Calculations on an InGaNAs(11-20) slab [P3m1] (thickness t = 3.8 Å) with GGA-PBEsol yield a surface energy of 0.50 J/m².
With HSE03, we obtain for a Ta3Au(110) slab [P4/mmm] (thickness t = 9.5 Å) (remark: doubtful: it includes the strain energy of another functional's geometry) a surface energy of 2.27 J/m².
Calculations on a VPt4(100) slab [I4/m] (thickness t = 9.2 Å) with BEEF-vdW (remark: doubtful: it includes the strain energy of another functional's geometry) yield a surface energy of 2.14 J/m².
Calculations on the (11-20) surface of BiGaTeO6 [P312] (10.4 Å film) with TM (remark: doubtful: it includes the strain energy of another functional's geometry) yield a surface energy of 1.23 J/m².
With r²SCAN+rVV10, we obtain for a Li4CaSb2(11-20) slab [R-3m] (thickness t = 9.3 Å) (remark: doubtful: it includes the strain energy of another functional's geometry) a surface energy of 0.69 J/m².
With GGA-PBEsol, we obtain for a Ca2ScO3(001) slab [Immm] (thickness t = 14.8 Å) a surface energy of 0.90 J/m².
With rMS-RPBEl, we obtain for the (110) surface of BaMg [P4/mmm] (12.2 Å film) a surface energy of 0.37 J/m².
With PET-OMat-S (machine-learned potential), we obtain for the (101) surface of Ni2AuSn [I4/mmm] (8.8 Å film) a surface energy of 0.94 J/m².
With WC, we obtain for a Sc3Ga(111) slab [Pm-3m] (thickness t = 10.0 Å) (remark: doubtful: it includes the strain energy of another functional's geometry) a surface energy of 1.42 J/m².
With HSE, we obtain for a MgTi2C(11-20) slab [R-3m] (thickness t = 7.7 Å) (remark: doubtful: it includes the strain energy of another functional's geometry) a surface energy of 2.31 J/m².
With HSE, we obtain for a BaFeRhP2(100) slab [I-4m2] (thickness t = 5.8 Å) (remark: doubtful: it includes the strain energy of another functional's geometry) a surface energy of 0.74 J/m².
With r²SCAN, we obtain for a Sc2ZrAl6(10-10) slab [P6/mmm] (thickness t = 13.3 Å) a surface energy of 1.35 J/m².